First-principles data

r²SCAN+rVV10 gives rock salt ZnO with Se on 8.33% of the anion sites (σ = 0, Zn48O44Se4 supercell) a mean atomic charge of Zn from Bader analysis of 1.29 e, a mean atomic charge of O from Bader analysis of -1.33 e and a mean atomic charge of Se from Bader analysis of -0.88 e.

PBEsol gives interstitial Ag at the 1/2⟨110⟩ edge dislocation in Ag (Fm-3m) (Burgers vector 1/2⟨110⟩, line along ⟨112⟩, glide plane (111), one defect per 9.9 Å of line) a distance of the lowest-energy site from the dislocation core centre of 4.3 Å and a ΔV/V (Voronoi) of its most favorable site in the clean core of 3.4 %.

DD-PBE0 on HSE06 geometries predicts that the scandium-titanium pair (Sc(Zr)–Ti(Zr)) in m-zirconium(IV) oxide (charge 0, spin 1/2, about C1 symmetry, nucleus: Sc with 7 O at 2.12 to 2.34 Å, part of the defect, 2.19 Å from the atom with the most spin) (remark: transition-metal guests' couplings missed their lab check; a lower, rearranged state exists) has a ⁴⁵Sc isotropic hfc constant of -11.8 MHz and a (A∥ − a_iso)/2 for the ⁴⁵Sc nucleus of 0.61 MHz.

B3LYP-D4/C-PCM predicts that the third transition state of the Si-O bond rupture mechanism in the wet etching of SiO2 by aqueous HF2⁻ (cluster model SiF3-OSiF3) (3 further explicit waters, etchant at 1 mol/L, associative path; at this point: Si-O breaks and H transfer) has an internuclear distance of the scissile Si–O bond to the leaving group of 3.039 Å and a magnitude of the unstable-mode frequency of 53 cm⁻¹.